Task: estimate the GFN1-xTB (tight binding) result for trigonal In$_3$GaP$_4$ (P3m1) (uniaxial [1-100] strain of -1%).
Answer: V/N 25.3 Å3/atom

Task: estimate the GFN1-xTB (tight binding) result for ZrTiS4 (P-4m2) (at 8 GPa).
Answer: V/N 17.1 Å3/atom

Task: estimate the PBEsol result for La2ScAlO6 (I4/m).
Answer: V/N 11.9 Å3/atom

Task: estimate the PBE result for ScInO3 (C2/m).
Answer: mean bond length between the In site and its 4 nearest neighbours 2.133 Å

Task: estimate the PBE result for orthorhombic CaFeOS (Cmc2$_1$) (at 2 GPa).
Answer: maximum site-projected spin moment 2.949 Bohr magnetons

Task: estimate the PBEsol result for rhombohedral CeC$_3$O$_6$H$_3$ (R3m) (ε$_{biax}$ = -2% in the (0001) plane) (remark: doubtful).
Answer: density of states N(E) averaged over approximately E$_F$ ± 0.4 eV 0.518 states/eV per atom

Task: estimate the PBE+U result for Na2NiO2 (Immm) (remark: doubtful: it includes the strain energy of another functional's geometry).
Answer: ΔE (vs. P-3m1 phase) -159.8 meV atom⁻¹

Q: What does PBE give for α-NaS (P-62m) (+1.6% biaxial strain in the (0001) plane)?
A: The cell length a is 7.794 Å, the lattice parameter c is 5.356 Å, the density ρ is 1.947 g/cm³, the mean distance to the closest neighbouring atom is 2.541 Å, the shortest Na–neighbor distance in the first coordination shell is 2.894 Å and the maximum distance from Na to its first-shell neighbors is 2.983 Å.
Experiment gives unstrained NaS (α, Na2O2 type, P-62m) a = 7.629, c = 5.394 Å (X-ray diffraction) and a density of 2.01 g/cm³.

Q: What does r2SCAN give for tetragonal SrCu$_2$Sb$_2$ (P4/nmm) (ε$_{biax}$ = -1% in the (001) plane)?
A: The lattice strain perpendicular to the (001) planes is 1.007 %.

Task: estimate the rev-vdW-DF2 result for Sc2GeSb2Se7 (P-3m1) (-0.75% biaxial strain in the (0001) plane).
Answer: energy relative to the unstrained structure 0.930 meV atom⁻¹ and ⟨σ$_∥$⟩ (tension positive) -0.761 GPa

Q: What does PBEsol give for trigonal TaSi$_2$CGe$_2$ (P3m1)?
A: The density of states N(E) averaged over approximately E$_F$ ± 0.2 eV is 0.346 states/eV per atom.

Task: estimate the r2SCAN result for orthorhombic CsMgVF$_6$ (Imma).
Answer: maximum site-projected spin moment 1.870 Bohr magnetons

Task: estimate the PBEsol result for orthorhombic HfGeW₂O₁₀ (Pmm2) (biaxially strained by -3% in the (001) plane) (remark: doubtful).
Answer: energy relative to the unstrained structure 33.12 meV atom⁻¹

Q: What does AM05 give for beta-PtO2 (Pnnm) (+2.4% biaxial strain in the (001) plane)?
A: The computed minimum direct energy gap is 0.687 eV.

Task: estimate the PBEsol result for CoPdSi4 (I41/amd).
Answer: formation energy per atom -0.46 eV atom⁻¹

Q: What does r2SCAN give for rhombohedral NbW (R-3m)?
A: The density of states N(E) averaged over approximately E$_F$ ± 0.4 eV is 0.668 states/eV per atom.

Task: estimate the PBE+D3 result for orthorhombic Mg$_2$TlAlCl$_8$ (Cmmm).
Answer: electron band mass 0.64 m0

Task: estimate the PBEsol result for Ti2Ni2AlSb (R3m) (+0.8% biaxial strain in the (0001) plane).
Answer: hole eff. mass (directional harmonic avg.) 0.875 m0, energy relative to the unstrained structure 1.513 meV atom⁻¹ and ⟨σ$_∥$⟩ (tension positive) 2.104 GPa

Task: estimate the MACE-MPA-0 (machine-learned potential) result for tetragonal PbZrO$_2$Se (P4/mmm) (at 2.5 GPa).
Answer: V/N 19.3 Å3/atom

Q: What does SCAN give for tetragonal Pb$_2$TiNbO$_6$ (P4/mmm)?
A: The density of states N(E) averaged over approximately E$_F$ ± 0.2 eV is 0.251 states/eV per atom.

Q: What does PBE give for monoclinic Zr$_3$CN$_2$ (C2/m) (+3.6% [001]/[010] shear strain)?
A: The density of states N(E) averaged over approximately E$_F$ ± 0.4 eV is 0.291 states/eV per atom, the energy relative to the unstrained structure is 7.962 meV atom⁻¹ and the shearing stress is 5.659 GPa.

Task: estimate the PBE result for monoclinic Li$_2$VCrO$_4$ (C2/m) (uniaxial [001] strain of +1.5%).
Answer: maximum distance from O to its first-shell neighbors 2.171 Å and average Poisson strain -0.286 %

Task: estimate the PBE result for Au6CdZrSe6 (R3).
Answer: hole eff. mass (directional harmonic avg.) 0.759 m0, shear modulus (VRH average) 8.72 GPa, VRH Young's modulus 23.07 GPa, elastic constant C$_{11}$ 25.55 GPa and elastic constant C$_{12}$ 14.40 GPa

Q: What does PBEsol give for hexagonal ZrMoN$_2$ (P6$_3$/mmc) (at 4 GPa)?
A: The density of states N(E) averaged over approximately E$_F$ ± 0.2 eV is 0.602 states/eV per atom.